Calculated properties

We ran rev-vdW-DF2 on atomic P on the Mo(110) surface (1.8 P atoms/nm², most stable site) and found that its vibrational wavenumber of P in the frozen host (lowest of its three modes) is 121 cm-1, its middle of three vibrational eigenfrequencies with only the P atom free to move is 265 cm-1 and its highest of the three vibrational frequencies of P (host atoms fixed) is 329 cm-1.
We ran rev-vdW-DF2 on the activated complex for phosphorus diffusion into the (100) face of rhodium (1.7 P/nm², most stable surface site ↔ most stable subsurface site at 2.15–4.3 Å depth) (remark: the saddle leads to a state with a displaced host atom) and found that its lower of the two P vibrational frequencies perpendicular to the path (host atoms fixed) is 422 cm-1 and its upper transverse-mode frequency of phosphorus in the rigid-lattice approximation is 507 cm-1.
We ran rev-vdW-DF2 on the transition state for diffusion of P into the Al/Sc-terminated Al3Sc(111) surface (1.1 P atoms/nm², between its most stable site up to 2.15 Å deep and that 2.15 to 4.3 Å deep) (remark: the saddle leads to a state with a displaced host atom) and found that its lower of the two P vibrational frequencies perpendicular to the path (host atoms fixed) is 235 cm-1 and its upper transverse-mode frequency of phosphorus in the rigid-lattice approximation is 280 cm-1.